a-SiO2 with a surface OH coverage of 4.1 per nm², reaction O-[C5H13O2Si]* + RuCp2 → O-Ru(C5H5)* + [C5H13O2Si]C5H5 (RuCp2 = bis(cyclopentadienyl)ruthenium) at a full inhibitor layer of trimethoxy(propyl)silane (bound by Si(nPr)(OMe)3 + H* → SiC5H13O2* + CH4O; 2.8 per nm²), less one molecule per cell,, 1.45 nm² cell, gas at 10 Pa by transition-state theory on r²SCAN+rVV10 (remark: not checked against measurements; a higher saddle may lie on the way; from a constrained structure, not a true saddle; one patch of a glass that a learned potential made; the separated products may be too high; the slab has a lower form; with estimated vibrations) → log10 of the site-normalised net rate (s⁻¹) at 150 °C, parallel reactions not considered -37.7, log10 of the site-normalised net rate (s⁻¹) at 250 °C, parallel reactions not considered -30.6, log10 of the site-normalised net rate (s⁻¹) at 350 °C, parallel reactions not considered -25.8
bare Mo(110), reaction BuCCH → C6H9* + H* (by C-H scission; BuCCH = 1-hexyne), 1.12 nm² cell, gas at 10 Pa by transition-state theory on r²SCAN+rVV10 (remark: this method missed its lab check on sticking probabilities; assumes that the H is carried off) → log10 of the site-normalised net rate (s⁻¹) at 150 °C, parallel reactions not considered 1.6, log10 of the site-normalised net rate (s⁻¹) at 250 °C, parallel reactions not considered 3.8, log10 of the site-normalised net rate (s⁻¹) at 350 °C, parallel reactions not considered 4.3, log10 of the site-normalised net rate (s⁻¹) at 450 °C, parallel reactions not considered 4.3
clean tungsten (110) surface, reaction Hf(NMe2)4 → C8H23HfN4* + H* (by C-H scission; Hf(NMe2)4 = tetrakis(dimethylamido)hafnium) at a full inhibitor layer of iodoethane (bound by EtI → C2H4* + I* + ½ H2; 2.7 per nm²), 1.48 nm² cell, gas at 10 Pa by transition-state theory on rev-vdW-DF2//r²SCAN+rVV10 (remark: not checked against measurements; assumes that the H is carried off; the inhibitors move aside, over an unknown barrier; with estimated vibrations) → log10 of the site-normalised net rate (s⁻¹) at 150 °C, parallel reactions not considered -12.5, log10 of the site-normalised net rate (s⁻¹) at 250 °C, parallel reactions not considered -11.5, log10 of the site-normalised net rate (s⁻¹) at 350 °C, parallel reactions not considered -10.7
a-Al2O3 with a surface OH coverage of 7.2 per nm², reaction O-H* + MoF6 → O-MoF5* + HF at a full inhibitor layer of ethanol (bound by EtOH + OH* → C2H5O* + H2O; 5.4 per nm²), 1.11 nm² cell, gas at 10 Pa by transition-state theory on HSE06-D3(BJ)//r²SCAN+rVV10 (remark: not checked against measurements; from a constrained structure, not a true saddle; one patch of a glass that a learned potential made; the slab has a lower form; with estimated vibrations) → log10 of the site-normalised net rate (s⁻¹) at 250 °C, parallel reactions not considered -3.0, log10 of the site-normalised net rate (s⁻¹) at 400 °C, parallel reactions not considered -2.6, log10 of the site-normalised net rate (s⁻¹) at 550 °C, parallel reactions not considered -2.3
a-TiO2 with a surface OH coverage of 4.1 per nm², reaction C5H13O3Si* + H2 → C5H14O3Si + H* at a full inhibitor layer of trimethoxy(propyl)silane (bound by Si(nPr)(OMe)3 + H* → SiC5H13O2* + CH4O; 2.0 per nm²), 1.46 nm² cell, gas at 10 Pa by transition-state theory on ωB97M-V//r²SCAN+rVV10 (remark: r2SCAN+rVV10 missed its lab check on layers' densities and losses; one patch of a glass that a learned potential made; the loss may only thin the layer; with estimated vibrations) → log10 of the site-normalised net rate (s⁻¹) at 150 °C, parallel reactions not considered -21.7, log10 of the site-normalised net rate (s⁻¹) at 250 °C, parallel reactions not considered -16.4, log10 of the site-normalised net rate (s⁻¹) at 350 °C, parallel reactions not considered -13.4, log10 of the site-normalised net rate (s⁻¹) at 450 °C, parallel reactions not considered -11.3
a-HfO2 with a surface OH coverage of 6.7 per nm², reaction C6H13S* + H2O → HexSH + OH* at a full inhibitor layer of hexanethiol (bound by HexSH + OH* → C6H13S* + H2O; 4.2 per nm²), 1.19 nm² cell, gas at 10 Pa by transition-state theory on rev-vdW-DF2//r²SCAN+rVV10 (remark: r2SCAN+rVV10 missed its lab check on layers' densities and losses; one patch of a glass that a learned potential made; the loss may only thin the layer) → log10 of the site-normalised net rate (s⁻¹) at 150 °C, parallel reactions not considered -2.8, log10 of the site-normalised net rate (s⁻¹) at 250 °C, parallel reactions not considered -1.9, log10 of the site-normalised net rate (s⁻¹) at 350 °C, parallel reactions not considered -1.3, log10 of the site-normalised net rate (s⁻¹) at 450 °C, parallel reactions not considered -0.9
hydroxylated monoclinic ZrO2(-111) with 4.5 bridging OH nm⁻², reaction MoCl5 → MoCl4* + Cl* at a full inhibitor layer of acetylacetone (enol) (bound by Hacac + OH* → C5H7O2* + H2O; 3.0 per nm²), 1.33 nm² cell, gas at 10 Pa by transition-state theory on HSE06-D3(BJ)//r²SCAN+rVV10 (remark: not checked against measurements; an unconfirmed saddle; the adsorbed precursor is ionized, so this holds only at about one per cell; the product can fall back, so it assumes a further step that takes 1 s; with estimated vibrations) → log10 of the site-normalised net rate (s⁻¹) at 250 °C, parallel reactions not considered -11.3, log10 of the site-normalised net rate (s⁻¹) at 400 °C, parallel reactions not considered -11.9, log10 of the site-normalised net rate (s⁻¹) at 550 °C, parallel reactions not considered -12.2
clean ruthenium (0001) surface, reaction [C5H6O2]H* + HfCp(OMe)3 → [C5H6O2]Hf(C5H5)(OMe)2* + MeOH (HfCp(OMe)3 = (cyclopentadienyl)trimethoxohafnium) at a full inhibitor layer of acetylacetone (enol) (bound by Hacac → C5H7O2* + ½ H2; 2.5 per nm²), 1.57 nm² cell, gas at 10 Pa by transition-state theory on rev-vdW-DF2//r²SCAN+rVV10 (remark: not checked against measurements; with estimated vibrations) → log10 of the site-normalised net rate (s⁻¹) at 150 °C, parallel reactions not considered -8.1, log10 of the site-normalised net rate (s⁻¹) at 250 °C, parallel reactions not considered -7.7, log10 of the site-normalised net rate (s⁻¹) at 350 °C, parallel reactions not considered -7.4
Si(100)-(2×1), with one H on each dimer atom, reaction MoO2Br2 → MoOBr2(H)* + O* (in which its Mo-O bond parts, with what it took from the surface in brackets), 1.18 nm² cell, gas at 10 Pa by transition-state theory on r²SCAN+rVV10 (remark: this method missed its lab check on sticking probabilities) → log10 of the site-normalised net rate (s⁻¹) at 150 °C, parallel reactions not considered -6.9, log10 of the site-normalised net rate (s⁻¹) at 250 °C, parallel reactions not considered -5.8, log10 of the site-normalised net rate (s⁻¹) at 350 °C, parallel reactions not considered -5.1, log10 of the site-normalised net rate (s⁻¹) at 450 °C, parallel reactions not considered -4.8
a-Si3N4 surface bearing 4.3 NH2 groups and 4.3 NH groups per nm², reaction Mo(NMe2)4 → MoC8H24N4* (in which the surface's N-Si bond parts; Mo(NMe2)4 = tetrakis(dimethylamido)molybdenum), 1.16 nm² cell, gas at 10 Pa by transition-state theory on r²SCAN+rVV10 (remark: this method missed its lab check on sticking probabilities; a structure isn't fully relaxed; its edge-sharing tetrahedra may be unusually reactive; one patch of a glass that a learned potential made; other bonds change too; the adsorbed and transition states count from slightly different forms of the surface; the slab has a lower form; with estimated vibrations) → log10 of the site-normalised net rate (s⁻¹) at 150 °C, parallel reactions not considered -10.6, log10 of the site-normalised net rate (s⁻¹) at 250 °C, parallel reactions not considered -9.1, log10 of the site-normalised net rate (s⁻¹) at 350 °C, parallel reactions not considered -8.1, log10 of the site-normalised net rate (s⁻¹) at 450 °C, parallel reactions not considered -7.4
clean copper (111) surface, reaction [C6H13S]* + HfCp(NMe2)3 → NMe2* + [C6H13S]Hf(C5H5)(NMe2)2 (HfCp(NMe2)3 = (cyclopentadienyl)tris(dimethylamido)hafnium) at a full inhibitor layer of hexanethiol (bound by HexSH → C6H13S* + ½ H2; 6.1 per nm²), less one molecule per cell,, 1.48 nm² cell, gas at 10 Pa by transition-state theory on rev-vdW-DF2//r²SCAN+rVV10 (remark: not checked against measurements; a lower path may exist; a surface atom is drawn up, over an unknown barrier; an inhibitor lifts off the surface, over an unknown barrier; from a constrained structure, not a true saddle; the final products' energy is unknown; with estimated vibrations) → log10 of the site-normalised net rate (s⁻¹) at 150 °C, parallel reactions not considered -66.3, log10 of the site-normalised net rate (s⁻¹) at 250 °C, parallel reactions not considered -54.1, log10 of the site-normalised net rate (s⁻¹) at 350 °C, parallel reactions not considered -45.8
bare TiN(100), reaction Ru(chd)(CO)3 → C9H7O3Ru* + H* (by C-H scission, on the surface's metal atoms; Ru(chd)(CO)3 = tricarbonyl(1,3-cyclohexadiene)ruthenium) at a full inhibitor layer of butanal (bound by butanal → C4H7O* + ½ H2; 5.6 per nm²), less one molecule per cell,, 1.78 nm² cell, gas at 10 Pa by transition-state theory on rev-vdW-DF2//r²SCAN+rVV10 (remark: not checked against measurements; a product has no bond to the surface, and might desorb; assumes that the H is carried off; its electronic state is in doubt; with estimated vibrations) → log10 of the site-normalised net rate (s⁻¹) at 150 °C, parallel reactions not considered -23.5, log10 of the site-normalised net rate (s⁻¹) at 250 °C, parallel reactions not considered -19.3, log10 of the site-normalised net rate (s⁻¹) at 350 °C, parallel reactions not considered -16.5